Simulation summary

Formula  Space group  Case  Theory  Volume [Å³/atom]
ScGaAlN<sub>3</sub>  P3m1, no. 156  -0.5% uniaxial strain along [1-100]  PBEsol  9.6